Calculated properties

We ran HSE12s on Lu2La2SiGeO (No. 123) (superlattice period 2 + 2) and found that its calculated electronic band gap is 0.0 eV.
We ran rev-vdW-DF2 on ZrTiTe4 (P2/m) and found that its calculated electronic band gap is 0.0 eV.